Computed values

a-Ga-Zn-O (cation ratio Ga:Zn = 2:1), Ga atom (bonded to 4 O; 3.72 Å from the defect) at an O vacancy (charge +2; the missing O was bonded to 3 Ga and 1 Zn; nearest metals Ga at 2.4 Å, Ga at 2.4 Å, Ga at 2.5 Å, Zn at 2.7 Å and Zn at 3.0 Å) | DFT (r2SCAN) (remark: such values missed their lab check; a learned potential made the glass; includes a lasting rearrangement of the glass) | quadrupole coupling C_Q of ⁷¹Ga -19.1 MHz | field-gradient asymmetry η 0.84
(101) surface of α-cristobalite SiO2 with 4.9 Q³ silanols/nm², band of the symmetric C-H stretch of CH3 bonded to N (one mode per cell) at the reacting site before the step O-Hf(NEtMe)(OH)2* + H2O → O-Hf(OH)3* + HNEtMe (earlier: Hf(NEtMe)4 binds at O-H and loses NEtMe as HNEtMe, then H2O replaces the grafted group's NEtMe with OH, releasing HNEtMe (twice)), 1.6 nm² surface cell | rev-vdW-DF2 (remark: not checked against measurements) | infrared intensity (per cell, field normal to the surface) 42 km/mol
bare monoclinic HfO2(001), surface O atom (bonded to 2 Hf, and to Cl of the adsorbate; 0.1 Å above the adsorbate-free surface's top heavy atom) beside reacted Cl2 (split into Cl (on Hf) and Cl (on O)), coverage 0.95 per nm² | r2SCAN on r2SCAN+rVV10 geometries (remark: the surface is metastable, as it has a lower form; other products may be lower) | Bader charge of O (ground state) -0.89 e
the reactant complex of the gas-phase insertion ReCl5 + SiF2 → Re(SiClF2)Cl4, triplet | r2SCAN-D4//ωB97X-D3(BJ) (remark: not checked against measurements; strong spin-orbit coupling is left out) | enthalpy at 298 K relative to the separated reactants -23.6 kJ/mol